Au2InBi (P-6m2) | DFT (r2SCAN) (remark: doubtful) | mixing energy relative to AuBi and AuIn in the P63/mmc structure: 10.68 meV per atom
rhombohedral Au6 Bi1 In5 (R32, rhombohedral) | r2SCAN+SOC (remark: doubtful) | mixing energy relative to AuBi and AuIn in the P63/mmc structure: -3.550 meV per atom